crystal & space group & system & method & remark & result & experiment \\
\hline
Sc2ZrN3 & Immm & (001) surface, 14.3 Å film & HSE12s & - & computed energy band gap 0.00 eV & - \\
NaIBr$_2$ & P6$_3$/mmc, hexagonal & (11-20) slab, film 9.2 angstroms in thickness & DFT (LDA) & - & CBM depth below vacuum 4.84 eV & - \\
Sc$_2$Zn$_3$Si & Fmmm, orthorhombic & V$_\text{Sc}^{0}$ defect (next to 2 Sc, 4 Si and 8 Zn), supercell size: 36 atoms & SG4 & - & DOS near E$_F$ (about ±0.4 eV) 0.529 states/eV per atom & - \\
Tl$_2$Cr$_2$PbO$_8$ & R-3m, rhombohedral & V$_\text{O}^{0}$ defect (site 1 of 2), supercell size: 26 atoms & DFT-r2SCAN & - & average displacement of first-nearest-neighbor atoms away from the defect site 0.366 angstrom; largest displacement magnitude among host-lattice atoms 0.366 angstrom & - \\
Cu$_5$Zn$_4$Sn & P4/mmm, tetragonal & - & r2SCAN+D3(BJ) & - & DOS near E$_F$ (about ±0.4 eV) 0.232 states/eV per atom & - \\
Mg$_4$STe$_3$ & Pmm2, orthorhombic & Cl$_\text{S}$ defect, 1 in every 4 substituted & MACE-MPA-0 (machine-learned potential) & doubtful & substitution energy E$_{sub}$ 0.41 eV & - \\
Ti$_3$TaRu$_2$ & P4/mmm, tetragonal & - & DFT-PBEsol & - & frequency of the lowest Γ-point optical mode (negative values denote imaginary frequencies) 96.13 cm^-1 & - \\
CaLa$_2$Pt$_2$ & P4/mbm, tetragonal & (1 0 0) slab, film 11.9 angstroms in thickness & vdW-DF-cx & doubtful: it includes the strain energy of another functional's geometry & surface energy per unit area 1.18 J/m² & - \\
Ta$_3$WS$_6$Se$_2$ & Imm2, orthorhombic & Se$_\text{S}^{0}$ defect (next to 2 Ta and 1 W), supercell size: 24 atoms & rVV10 & - & DOS near E$_F$ (about ±0.4 eV) 0.552 states/eV per atom & - \\
CuCNS & P6$_3$mc, hexagonal & Ni$_\text{Cu}$ defect, 1 in every 8 substituted & PBEsol+SOC & - & cell spin magnetic moment 0.923 μ_B; largest local magnetic moment (spin contribution) 0.554 μ_B; largest magnitude of the atomic orbital moment μ$_L$ 0.110 μ_B & - \\
Pd$_5$AgZn$_4$ & P4/mmm, tetragonal & - & DFT-r2SCAN & - & lattice parameter along the a axis 2.914 angstrom; lattice parameter c 16.89 angstrom & - \\
Ti$_4$TaRu$_3$Cu$_2$ & R3m, rhombohedral & (11-20) slab, film 6.5 angstroms in thickness & DFT-HSE06 & - & computed energy band gap 0.00 eV & - \\
ZnReF$_6$ & R-3, rhombohedral & - & SevenNet-l3i5 (machine-learned potential) & - & frequency of the lowest Γ-point optical mode (negative values denote imaginary frequencies) 98.75 cm^-1 & - \\
Y$_3$ScO$_6$ & #148 & Y-site Mn, 8.33% Mn-doped & MS0 & - & cell spin magnetic moment 4 μ_B; largest local magnetic moment (spin contribution) 3.701 μ_B & - \\
2H-tungsten telluride & P6$_3$/mmc, hexagonal & Ru$_\text{W}$ defect, 25% Ru doping & r2SCAN+rVV10 & - & lattice parameter along the a axis 3.569 angstrom; lattice parameter c 14.02 angstrom; avg. dopant–NN distance (6 neighbors) 2.647 angstrom; relative change in volume per atom 0.327 % & - \\
CrMnSb$_2$O$_8$ & Cmmm, orthorhombic & - & r2SCAN+rVV10 & not the ground state & largest local magnetic moment (spin contribution) 3.483 μ_B & - \\
CrFe2Ga & F-43m & - & TPSS & doubtful & total magnetic moment per atom 0.50 μ_B/atom & CrFe2Ga (L2_1, Fm-3m): saturation moment per atom 0.65 μB \\
CaLa2Pt2PdSn3 & Amm2 & - & DFT-r2SCAN & - & lattice parameter along the a axis 4.190 angstrom; b 13.22 angstrom; lattice parameter c 7.577 angstrom; calculated density 9.265 g/cc; mean nearest-neighbour (NN) spacing 2.920 angstrom; smallest interatomic separation 2.813 angstrom & - \\
scheelite-type LuLF & - & - & OFR2 & doubtful: it includes the strain energy of another functional's geometry & E$_f$ -3.71 eV per atom & - \\
PtAg2Cu3 & Pmmm & (110) surface, 8.8 Å film & r2SCAN+SOC & - & DOS near E$_F$ (about ±0.2 eV) 0.358 states/eV per atom & - \\
CoCu$_8$ & I4/mmm, tetragonal & (1 0 0) slab, film 11.3 angstroms in thickness & DFT-r2SCAN & - & electron work function 4.43 eV & - \\
V$_6$Cr$_5$In & Immm, orthorhombic & - & DFT-PBEsol & - & mean atomic volume 12.7 Å³ per atom & - \\
Ir$_8$SiO$_{15}$ & P1, triclinic & distant dopant pair & DFT-HSE06 & - & DOS near E$_F$ (about ±0.4 eV) 0.426 states/eV per atom & - \\
In$_7$AlAs$_8$ & I-4m2, tetragonal & As$_\text{In}^{0}$ defect (site 3 of 3), supercell size: 32 atoms & DFT-PBEsol & - & average displacement of first-nearest-neighbor atoms away from the defect site -0.018 angstrom; largest displacement magnitude among host-lattice atoms 0.106 angstrom & - \\